Computed values

rhombohedral PdCoO2(0001)/hexagonal Al5C3N(0001) Schottky contact by r2SCAN+rVV10 with HSE06 band edges (remark: this method failed a lab check: a barrier's change between two metals on one substrate) => electron injection barrier 0.703 eV, hole injection barrier 1.60 eV
cubic YSe(100)/cubic InP(100) Schottky contact, fit 2 by r2SCAN+rVV10 with HSE06 band edges (remark: this method failed a lab check: a barrier's change between two metals on one substrate) => electron injection barrier 0.933 eV, hole injection barrier 0.449 eV
D03 Fe3Si(110)/tetragonal AgInS2(110) Schottky contact by r2SCAN+rVV10 with HSE06 band edges (remark: this method failed a lab check: a barrier's change between two metals on one substrate) => electron injection barrier -0.263 eV, hole injection barrier 1.72 eV
ZrGe/SiGe(100) by r2SCAN with HSE06 band edges => electron injection barrier 0.739 eV, hole injection barrier 0.295 eV
tetragonal W2B(001)/tetragonal K2MgH4(001) Schottky contact by r2SCAN+rVV10 with HSE06 band edges (remark: this method failed a lab check: a barrier's change between two metals on one substrate) => electron injection barrier 1.23 eV, hole injection barrier 3.37 eV
Fm-3m Al(100) on I4/mmm Sr2ZnN2(001), fit 2 by r2SCAN+rVV10 with HSE06 band edges (remark: this method failed a lab check: a barrier's change between two metals on one substrate) => electron injection barrier 0.245 eV, hole injection barrier 1.38 eV
Ba/AlP(110) by r2SCAN with HSE06 band edges (remark: this method failed a lab check: a barrier's change between two contacts on one III–V crystal; this method failed a lab check: a barrier's change between two nitrides or other such compounds on Si or Ge) => electron injection barrier 0.428 eV, hole injection barrier 1.83 eV
hcp Tl(10-10)/tetragonal Bi2O2Se(112) Schottky contact by r2SCAN+rVV10 with HSE06 band edges (remark: this method failed a lab check: a barrier's change between two metals on one substrate) => electron injection barrier -0.435 eV, hole injection barrier 1.38 eV
fluorite-type NiSi2(111)/rhombohedral AlF3(10-11) Schottky contact by r2SCAN+rVV10 with HSE06 band edges (remark: this method failed a lab check: a barrier's change between two metals on one substrate) => electron injection barrier 3.75 eV, hole injection barrier 7.00 eV
Im-3m Na(100) on P42/mnm FeF2(110) by r2SCAN+rVV10 with HSE06 band edges (remark: this method failed a lab check: a barrier's change between two metals on one substrate) => electron injection barrier 1.43 eV, hole injection barrier 2.28 eV
single-layer WSe2 on a Ti(0001) electrode by r2SCAN+rVV10 with HSE06 band edges (remark: this method failed a lab check: a barrier's change between two contacts, against spectra) => electron injection barrier 0.747 eV, hole injection barrier 1.00 eV
hexagonal VB2(10-12)/tetragonal Ca4As2O(001) Schottky contact by r2SCAN+rVV10 with HSE06 band edges (remark: this method failed a lab check: a barrier's change between two metals on one substrate) => electron injection barrier 0.589 eV, hole injection barrier 1.27 eV
fcc Co(111)/trigonal Ge2Sb2Te5(0001) Schottky contact by r2SCAN+rVV10 with HSE06 band edges (remark: this method failed a lab check: a barrier's change between two metals on one substrate) => electron injection barrier -0.0704 eV, hole injection barrier 0.403 eV
hexagonal Mg(0001)/skutterudite IrAs3(100) Schottky contact by r2SCAN+rVV10 with HSE06 band edges (remark: this method failed a lab check: a barrier's change between two metals on one substrate) => electron injection barrier 1.04 eV, hole injection barrier -0.307 eV
marcasite-type NiSb2(010)/monoclinic Cu2SiSe3(010) Schottky contact by r2SCAN+rVV10 with HSE06 band edges (remark: this method failed a lab check: a barrier's change between two metals on one substrate) => electron injection barrier 0.773 eV, hole injection barrier 0.640 eV
orthorhombic Ni2Ge(101)/tetragonal AgInSe2(110) Schottky contact by r2SCAN+rVV10 with HSE06 band edges (remark: this method failed a lab check: a barrier's change between two metals on one substrate) => electron injection barrier -0.239 eV, hole injection barrier 1.12 eV
orthorhombic Mo2C(111)/SiO2(001) (I-42d) Schottky contact by r2SCAN+rVV10 with HSE06 band edges (remark: this method failed a lab check: a barrier's change between two metals on one substrate) => electron injection barrier 3.06 eV, hole injection barrier 4.77 eV
amorphous Y1O1.09N0.27 on 4H-SiC by r2SCAN with hybrid band edges (remark: a learned potential made the glass; this method failed a lab check: barrier for electrons) => electron injection barrier -0.317 eV
monolayer SnO on Ta2Se by r2SCAN+rVV10 with HSE06 band edges (remark: this method failed a lab check: a barrier's change between two contacts, against spectra) => electron injection barrier 1.61 eV, hole injection barrier 2.38 eV
tetragonal MoSi2(101)/cubic InAs(110) Schottky contact by r2SCAN+rVV10 with HSE06 band edges (remark: this method failed a lab check: a barrier's change between two metals on one substrate) => electron injection barrier -0.709 eV, hole injection barrier 1.00 eV
Be/AlP(001) by r2SCAN with HSE06 band edges (remark: this method failed a lab check: a barrier's change between two contacts on one III–V crystal; this method failed a lab check: a barrier's change between two nitrides or other such compounds on Si or Ge) => electron injection barrier 0.426 eV, hole injection barrier 1.83 eV
fcc Au(111)/orthorhombic MgB7(011) Schottky contact, fit 3 by r2SCAN+rVV10 with HSE06 band edges (remark: this method failed a lab check: a barrier's change between two metals on one substrate) => electron injection barrier 1.44 eV, hole injection barrier 0.713 eV
single-layer GaSe on a TiN(110) electrode by r2SCAN+rVV10 with HSE06 band edges (remark: the sheet didn't stay whole; this method failed a lab check: a barrier's change between two contacts, against spectra) => electron injection barrier 0.893 eV, hole injection barrier 2.10 eV
cubic Laves phase YPt2(111)/InSe(0001) (P6_3/mmc) Schottky contact by r2SCAN+rVV10 with HSE06 band edges (remark: this method failed a lab check: a barrier's change between two metals on one substrate) => electron injection barrier 0.706 eV, hole injection barrier 0.416 eV